Compound; Symmetry; Method; Bulk modulus [GPa]
Ca1 Mg2 N2; #164; r2SCAN; 111